Calculated properties

- spinel MnRh2O4, (100) surface, half a plane of Mn termination above 2 O, from the bulk band edges: HSE06 hybrid DFT electron affinity 2.54 eV
- rhombohedral MgIn2TiO6 (R3, No. 146), (11-20) surface, O termination above O and O, from the bulk band edges: r2SCAN meta-GGA electron affinity 3.71 eV
- rhombohedral Gd2(C3H2O6)3·6H2O (R32, No. 155), (0001) surface, 3 H termination above 3 H and 3 O, from the bulk band edges: HSE06 hybrid DFT electron affinity 1.57 eV
- Ge3SeS2 (P21/m), (100) surface, ending in Ge over Se and GeS, from the bulk band edges: r2SCAN+rVV10 electron affinity 3.91 eV
- tetragonal Mg7NiO8 (P4/mmm, No. 123), (201) surface, half a plane of Mg2O2 termination above Mg2O2 and MgNiO2, from the bulk band edges: r2SCAN+U electron affinity 1.09 eV
- rock-salt quicklime, (100) surface, CaO termination above CaO, from the bulk band edges: HSE06 hybrid DFT electron affinity -0.30 eV; vs lab value: CaO (Fm-3m): electron affinity 0.8 eV (approximate)
- orthorhombic Ni4Nb2O9 (Pbcn, No. 60), (100) surface, Ni2O2 termination above O, from the bulk band edges: HSE06 hybrid DFT electron affinity 2.72 eV
- YbHCl (P4/nmm), (103) surface, ending in YbCl over H, from the bulk band edges: HSE06 hybrid DFT electron affinity 1.46 eV
- monoclinic Sr3WO6 (tristrontium tungstate) (P21/c, No. 14), (10-1) surface, O termination above O, O and Sr, from the bulk band edges: HSE06 hybrid DFT electron affinity 2.13 eV
- ScZrMoO6 (P42nm), (110) surface, ending in O over 2 O, from the bulk band edges: HSE06 hybrid DFT electron affinity 4.66 eV
- tetragonal SrCrF4 (I4/mcm, No. 140), (100) surface, 2 F termination above SrCr, from the bulk band edges: r2SCAN+U electron affinity 2.28 eV
- tetragonal MgBeSi2P4 (I-4, No. 82), (100) surface, 2 P termination above MgBeSi2, from the bulk band edges: HSE06 hybrid DFT electron affinity 3.88 eV
- zinc-blende beryllium sulphide, (110) surface, BeS termination above BeS, from the bulk band edges: HSE06 hybrid DFT electron affinity 2.99 eV
- CsB5O8 (P21/c), (100) surface, ending in O over O and BO, from the bulk band edges: r2SCAN meta-GGA electron affinity 1.48 eV
- monoclinic Bi2In4S9 (P21/m, No. 11), (101) surface, Bi termination above S, from the bulk band edges: HSE06 hybrid DFT electron affinity 3.19 eV
- tetragonal BaMg2Bi2 (I4/mmm, No. 139), (001) surface, half a plane of Ba termination above Bi, from the bulk band edges: HSE06 hybrid DFT electron affinity 1.50 eV
- cubic Cd3BeSe4 (P-43m, No. 215), (210) surface, Se termination above CdBe, from the bulk band edges: r2SCAN+rVV10 electron affinity 4.93 eV
- YAl7N8 (Cm), (001) surface, ending in Al2N over N, from the bulk band edges: HSE06 hybrid DFT electron affinity 2.22 eV
- tetragonal AgInTe2 (silver indium telluride) (I-42d, No. 122), (101) surface, Ag termination above Te and Ag, from the bulk band edges: HSE06 hybrid DFT electron affinity 4.40 eV
- KLi3GeO4 (P-1), (001) surface, ending in O over O and Li, from the bulk band edges: r2SCAN meta-GGA electron affinity 1.20 eV
- Ba2InAlO5 (P63/mmc), (10-10) surface, ending in half a plane of O over Ba3In2O2, 4 O and Ba2Al4O4, from the bulk band edges: HSE06 hybrid DFT electron affinity 2.58 eV
- rhombohedral NaGdSe2 (R-3m, No. 166), (10-11) surface, half a plane of Na termination above Se, from the bulk band edges: r2SCAN+rVV10 electron affinity 2.98 eV
- KCdCl3 (Pnma), (001) surface, ending in Cl over Cd, from the bulk band edges: r2SCAN+rVV10 electron affinity 3.91 eV
- K4Fe2O5 (P21/c), (100) surface, ending in K over O, from the bulk band edges: HSE06 hybrid DFT electron affinity -0.07 eV